Calculated properties

compound	case	theory	remark	result
gas-phase ion-pair formation e⁻ + Sn(iPr)(NMe2)3 → Sn(iPr)(NMe2)2⁻ + NMe2⁺ (rearranged) + e⁻	-	B2GP-PLYP-D3(BJ)//ωB97X-D3(BJ)	not checked against measurements	thermochemical onset at 0 K 6.30 eV
amorphous In-Ga oxide (In:Ga = 1:1)	Ga atom (bonded to 4 O; 2.98 Å from the defect) at an O vacancy holding two H (charge 0; as two H on metals; the missing O was bonded to 3 Ga; nearest metals Ga at 1.6 Å, Ga at 2.1 Å, Ga at 2.4 Å, In at 3.3 Å and Ga at 3.4 Å)	LAK on r2SCAN geometries	such values missed their lab check; a learned potential made the glass; includes a lasting rearrangement of the glass; the sign means little, as η is near 1	NQCC C_Q for Ga-71 16.3 MHz
Al(CH3CH(CH2)CH3)I2 adsorbed on Al/Cu-terminated η2-CuAl(001) (axes b < c < a)	-	detailed balance with unit sticking on optB88-vdW//rev-vdW-DF2	the same calculation in rev-vdW-DF2 missed its lab check on binding energies	lg(k_des/s⁻¹) at T = 200 °C -8.8; lg(k_des/s⁻¹) at T = 300 °C -4.2; lg(k_des/s⁻¹) at T = 400 °C -0.9
amorphous oxide of Ga and Zn in the atomic ratio 1:1	O atom (bonded to 1 Ga and 2 Zn; 1.64 Å from the defect) at interstitial H (charge -1; as a hydroxyl; nearest metals Zn at 2.3 Å, Zn at 2.5 Å, Zn at 2.6 Å, Zn at 2.6 Å and Ga at 2.8 Å)	LAK on r2SCAN geometries	such values missed their lab check; a learned potential made the glass; metals trap two of the electrons	¹⁷O quadrupolar coupling constant C_Q 3.32 MHz
AlCl3* → AlCl2* + Cl* step on Al-terminated RuAl(100) at a CO precoverage of 11.2 nm⁻²	A = 1.07 nm²	rev-vdW-DF2	this method missed its lab check on clean surfaces' barriers; the saddle has no imaginary mode on a rigid slab; the layer rearranges into a higher form than its reference, and a lower one may exist; it binds differently on the clean surface; the clean surface's value is doubtful	difference in gas-referenced transition-state energy between the covered and clean surfaces (covered − clean) 3.22 eV
Pd_4 cluster on the bare buckled-dimer Si(100) surface in its p(2×2) cell	minimum-energy configuration found, non-reacted with the surface	r2SCAN+rVV10	this method missed its lab check; rests on an intact structure that is metastable against reacting with the surface; the flat form isn't level	binding energy per atom relative to free atoms (positive = bound) 4.58 eV; reaction energy for dissociation into adsorbed fragments of 2 and 2 atoms 0.98 eV
SiH3Cl adsorbate on CoSi2(111) (Si termination) precovered with diisopropyl-diazabutadiene at 0.7 nm⁻²	1.49 nm² cell, iPr-dad: 1,4-diisopropyl-1,4-diazabutadiene	r2SCAN+rVV10//rev-vdW-DF2	the same calculation in rev-vdW-DF2 missed its lab check on clean surfaces	surface binding energy of the adsorbate, E_b (negative if bound) -0.39 eV
sphalerite-type cadmium telluride	substitutional As impurity at the Te site paired with a substitutional P impurity at the Te site, charge +1, Cs symmetry, local vibrational mode: the 2nd highest of 4	PBEsol at r2SCAN's lattice	-	harmonic frequency calculated in the 64-atom host supercell with one k-point 278 cm-1
TiN(100) (clean surface)	C atom (bonded to 3 H and C; one of 4 alike) of intact adsorbed Hf(NEtMe)4, areal coverage of 0.56 per square nanometer	PBEsol ΔSCF on r2SCAN+rVV10 geometries	not checked against measurements; the hole is probably overscreened in this small cell; a charge-transfer final state, so the main line may lie higher	core-level C 1s binding-energy shift (relative to C bonded to 3 H and C in gaseous Hf(NEtMe)4, after adding the adsorbate-free surface's work function) -1.04 eV
5-layer stack of InSe in AbbA BccB CaaC AbbA CaaC stacking	registry given bottom first, anions in caps	DFT (LDA)	not checked against measurements; the LDA lacks long-range dispersion	areal binding energy per interlayer interface 10.20 meV Å⁻²
amorphous In-Zn oxide (In:Zn = 1:3)	In atom (bonded to 6 O at 2.03 to 2.30 Å), defect-free, quenched sample 7	LAK on r2SCAN geometries	such values missed their lab check, which had only other elements; a learned potential made the glass	QCC C_Q for In-115 204 MHz
reaction Cu(acac)2* + H* → Cu(acac)* + Hacac* on Al-terminated θ-CuAl2(001)	Hacac: acetylacetone (enol), acac: acetylacetonate	RPBE//rev-vdW-DF2	this method puts whole depositions too far uphill; the surface itself rearranges	reaction energy at infinite separation of the adsorbed species -0.62 eV